{"compound": "β-Si₃N₄(0001) functionalized with NH₂ at 6.0/nm² and NH at 6.0/nm²", "system": "gain peak (mostly the Mo-N stretch of N bonded to Mo and Si) in the infrared difference spectrum (after less before, reacting groups only, field normal to the surface, 20 cm-1 line width) of the step N-H* + MoF6 → N-MoF5* + HF, 1.5 nm² per periodic cell", "method": "r2SCAN+rVV10", "remark": "not checked against measurements; other bonds also changed, which the equation doesn't show; the product may have lower forms", "infrared intensity gained (per cell, as that of one line of the same height) [km/mol]": 200}
{"compound": "a-InGaZnO₄ terminated by OH at an areal density of 6.9 nm⁻²", "system": "band of the O-C stretch of CH2 bonded to C and O (mixed with the C-C stretch of CH3 bonded to C; 2 modes per cell) at the reacting site after the step O-H* + Si(OEt)4 → O-Si(OEt)3* + EtOH, 1.2 nm² per periodic cell", "method": "rev-vdW-DF2", "remark": "such values missed their lab check in r2SCAN+rVV10; one small patch, and a learned potential made the glass; the product may have lower forms", "harmonic wavenumber (intensity-weighted mean) [cm-1]": 1036}
{"compound": "amorphous mixed oxide of indium, gallium and zinc in the atomic proportions 1:1:2", "system": "O atom (bonded to 1 In, 1 Ga and 2 Zn; 3.26 Å from the defect) at interstitial H (charge +1; as a hydroxyl; nearest metals Zn at 2.4 Å, Zn at 2.6 Å, Zn at 2.8 Å, Ga at 2.9 Å and In at 3.0 Å)", "method": "r2SCAN", "remark": "not checked against measurements; a learned potential made the glass; includes a lasting rearrangement of the glass; without the cell's charged background, about 0.2 eV higher per unit of positive charge; with the core hole its sign may differ", "initial-state O 1s binding-energy shift (relative to its element's mean in the defect-free film) [eV]": 0.11, "initial-state O 1s binding-energy shift (relative to the same atom without the defect) [eV]": 0.03}
{"compound": "amorphous mixed oxide of indium, gallium and zinc in the atomic proportions 5:1:6", "system": "Zn atom (bonded to 4 O; 2.86 Å from the defect) at an O vacancy holding one H (charge +1; as H on metal; the missing O was bonded to 2 In and 2 Zn; nearest metals In at 1.8 Å, In at 2.1 Å, Zn at 2.4 Å, Zn at 2.7 Å and Zn at 2.9 Å)", "method": "HSE06 on r2SCAN geometries", "remark": "such values missed their lab check; a learned potential made the glass; includes a lasting rearrangement of the glass; the sign means little, as η is near 1", "quadrupole coupling C_Q of ⁶⁷Zn [MHz]": -20.4}
{"compound": "tetragonal SrTiO3", "space_group": "I4/mcm", "system": "Al on Ti's site next to interstitial H, charge 0, atom: Sr with 1 H at 2.40 Å and 12 O at 2.57 to 3.00 Å, 2.4 Å from the defect", "method": "HSE06 ΔSCF on r2SCAN geometries", "remark": "such values missed their lab check, which had only other elements", "core-level Sr 3d binding-energy shift (relative to the perfect crystal) [eV]": -0.06}
{"compound": "germanium (Ge)", "system": "N_Ge–C_Ge pair, at the measured lattice, charge -3, C1 symmetry, local vibrational mode: the 4th highest of 5", "method": "r2SCAN", "harmonic wavenumber [cm-1]": 422, "harmonic wavenumber (¹⁵N in place of ¹⁴N at the defect's N) [cm-1]": 420, "harmonic wavenumber (¹³C in place of ¹²C at the defect's C) [cm-1]": 409}
{"compound": "amorphous In-Ga oxide (In:Ga = 1:2)", "system": "Ga atom (bonded to 4 O; 3.12 Å from the defect) at an O vacancy holding one H (charge -1; as H on metal; the missing O was bonded to 2 In and 1 Ga; nearest metals In at 1.6 Å, Ga at 1.8 Å, In at 2.5 Å, Ga at 3.1 Å and Ga at 3.3 Å)", "method": "r2SCAN", "remark": "such values missed their lab check; a learned potential made the glass; metals trap two of the electrons, and in HSE06 such forms are almost never as stable as charge +1", "quadrupole coupling C_Q of ⁷¹Ga [MHz]": 22.4, "field-gradient asymmetry η": 0.34}
{"compound": "Sn4/Rh(111)", "system": "energetically preferred 3D or upright adsorption geometry", "method": "PBEsol", "shortest Sn-Sn distance within the cluster [Å]": 2.93, "shortest distance to a surface Rh atom [Å]": 2.52, "net Bader charge on the cluster [e]": 1.32, "net Hirshfeld spin moment on the cluster [μB]": 0.0, "adhesion energy against the free cluster frozen in this shape (positive if bound) [eV]": 9.90}